crystal, system, functional, remark, result
adsorbate-free buckled-dimer Si(100)-p(2×2) surface, "one impact of a neutral 50 eV Ne atom, at normal incidence, aiming point 0.1 Å from the highest Si atom, line of incidence 0.10 Å from surface Si and 1.82 Å from Si at a depth of 1.4 Å, substrate at 0 K, depths relative to the highest substrate atom, positive into the substrate", r2SCAN molecular dynamics, "the pseudopotentials make the closest collision's repulsion too low; one trajectory, not a mean", slab kinetic energy at 31.1 fs 37.63 eV; slab kinetic energy at 45.6 fs 28.70 eV; slab kinetic energy at 86.4 fs 14.89 eV; slab kinetic energy at 506.5 fs 4.59 eV
"TiN(111), with a full layer of NH in the places of the next N", "one impact of a neutral 25 eV Ar atom, incident along the normal, on a line that passes 1.44 Å from H 1.0 Å above the top and 1.54 Å from H 1.0 Å above the top, slab at 0 K, depths below the host's highest atom, negative above it", r2SCAN molecular dynamics, "one trajectory, not a mean", slab kinetic energy at 1.2 fs 0.00 eV; slab kinetic energy at 7.1 fs 0.00 eV; slab kinetic energy at 13 fs 0.02 eV; slab kinetic energy at 19 fs 0.47 eV; slab kinetic energy at 26.6 fs 2.29 eV; slab kinetic energy at 36.8 fs 4.86 eV
rearranged form of bare β-Si3N4(0001), "one impact of a neutral 25 eV Br atom, incident along the normal, aimed at a point 0.1 Å from the highest Si atom, on a line that passes 0.10 Å from Si 0.6 Å below the top and 1.66 Å from N at the top, slab at 0 K, depths below the host's highest atom, negative above it", r2SCAN molecular dynamics, "one trajectory, not a mean", slab kinetic energy at 1.2 fs 0.00 eV; slab kinetic energy at 9.2 fs 0.01 eV; slab kinetic energy at 17.2 fs 0.06 eV; slab kinetic energy at 25.3 fs 0.23 eV; slab kinetic energy at 32.4 fs 3.81 eV; slab kinetic energy at 36.4 fs 10.58 eV